Calculated properties

Ga2BiSb (space group #115), P-4m2 ordering, 33% unlike pairs; DFT-PBEsol; calculated band gap 0.0 eV
Zr2CoNiSi2 (space group C2/m), +0.75% uniaxial strain along [100]; HSE12s; calculated band gap 0.0 eV
BaBi2 (space group #63); DFT-PBEsol; calculated band gap 0.0 eV
V2Ni3Zn (space group #123); DFT-r2SCAN; calculated band gap 0.0 eV